{"formula": "NbW3", "sg": "Immm", "case": "at 6 GPa", "xc": "r²SCAN", "remark": "without LO-TO splitting", "highest Γ-point phonon frequency [cm-1]": 273}
{"formula": "SnPbAuI7 (tin lead gold iodide)", "sg": "P1, no. 1", "xc": "r²SCAN", "remark": "without LO-TO splitting", "highest Γ-point phonon frequency [cm-1]": 186}
{"formula": "Be3ZnS2Se2", "sg": "R3m, no. 160", "xc": "GGA-PBEsol", "remark": "without LO-TO splitting", "highest Γ-point phonon frequency [cm-1]": 611}
{"formula": "HgZn3S2Se2", "sg": "Pm, no. 6", "xc": "Stillinger-Weber (force field)", "remark": "without LO-TO splitting", "highest Γ-point phonon frequency [cm-1]": 435}
{"formula": "Ti3Mo2Ni intermetallic", "sg": "P4/mmm, no. 123", "xc": "PET-OMat-S (machine-learned potential)", "remark": "without LO-TO splitting", "highest Γ-point phonon frequency [cm-1]": 262}
{"formula": "BaCaGa", "sg": "P4/nmm", "xc": "GGA-PBEsol", "remark": "without LO-TO splitting", "highest Γ-point phonon frequency [cm-1]": 179}
{"formula": "TaSi (tantalum silicide)", "sg": "I4_1md, no. 109", "xc": "r²SCAN", "remark": "without LO-TO splitting", "highest Γ-point phonon frequency [cm-1]": 385}
{"formula": "MgNa2SnTe4", "sg": "I-4", "case": "on the lattice of MgAg2SnTe4", "xc": "GGA-PBEsol", "remark": "without LO-TO splitting", "highest Γ-point phonon frequency [cm-1]": 282}
{"formula": "Lu2SSeH2", "sg": "P-3m1, no. 164", "xc": "GGA-PBEsol", "remark": "without LO-TO splitting", "highest Γ-point phonon frequency [cm-1]": 1234}
{"formula": "LaAuGa6", "sg": "P4/mmm", "case": "at 10 GPa", "xc": "HSE", "remark": "without LO-TO splitting", "highest Γ-point phonon frequency [cm-1]": 295}
{"formula": "Rb2LaAgI6 (rubidium lanthanum silver iodide)", "sg": "P-3m1, no. 164", "case": "on the lattice of Cs2LaAgI6", "xc": "GGA-PBEsol", "remark": "without LO-TO splitting", "highest Γ-point phonon frequency [cm-1]": 150}
{"formula": "TaV2Si6 (tantalum vanadium silicide)", "sg": "C222, no. 21", "xc": "r²SCAN", "remark": "without LO-TO splitting", "highest Γ-point phonon frequency [cm-1]": 442}